First-principles data

Formula, Space group, Case, Method, Remark, Result
C, Fd-3m, "O on C's site, charge +1, spin 1/2, about C3v symmetry", DD-PBE0 on HSE06 geometries, -, total net spin on carbon atoms 0.92 electrons; total net spin on oxygen atoms 0.08 electrons
4H-SiC, -, "C interstitial, 4H polytype, charge state -1, S = 1/2, approximately Cs symmetry", DD-PBE0 on HSE06 geometries, -, total net spin on carbon atoms 0.84 electrons; total net spin on silicon atoms 0.16 electrons
beta-Ga2O3, -, "C–C complex (C(O)–C(O)), charge state -1, S = 1/2, on two O sites coordinated by 3 and 3 Ga at average distances of 1.87 and 1.87 Å respectively, approximately C_2h symmetry", DFT-HSE06, -, total net spin on carbon atoms 0.57 electrons; total net spin on gallium atoms 0.28 electrons; total net spin on oxygen atoms 0.15 electrons
diamond cubic Si, -, "C–H complex (C(Si)–H(i)), q = 0, S = 1/2, approximately C_3v symmetry", PBEsol on HSE06 geometries, -, total net spin on carbon atoms 0.05 electrons; total net spin on hydrogen atoms 0.10 electrons; total net spin on silicon atoms 0.85 electrons
beta-Si3N4, P63/m, "C on N's site next to P on Si's site, charge -1, spin 1/2, on the N site with 3 Si at a mean 1.74 Å, about Cs symmetry", DD-PBE0 on HSE06 geometries, this charge is never the stable one, total net spin on carbon atoms 0.02 electrons; total net spin on nitrogen atoms 0.42 electrons; total net spin on phosphorus atoms 0.40 electrons; total net spin on silicon atoms 0.16 electrons
alpha-quartz SiO2, "P3221, #154", "C at the O position, q = -1, S = 1/2, approximately C1 symmetry", r2SCAN on HSE06 geometries, -, total net spin on carbon atoms 0.80 electrons; total net spin on oxygen atoms 0.12 electrons; total net spin on silicon atoms 0.08 electrons
monoclinic ZrO2, -, "C at an interstitial site, q = +1, S = 1/2, approximately C1 symmetry", r2SCAN on HSE06 geometries, this charge is never the stable one, total net spin on carbon atoms 0.56 electrons; total net spin on oxygen atoms 0.29 electrons; total net spin on zirconium atoms 0.15 electrons
sinoite (Si2N2O), -, "C–vacancy complex (C(N)–v(O)), q = 0, S = 1/2, approximately C1 symmetry", PBEsol on HSE06 geometries, -, total net spin on carbon atoms 0.71 electrons; total net spin on nitrogen atoms 0.15 electrons; total net spin on oxygen atoms 0.05 electrons; total net spin on silicon atoms 0.09 electrons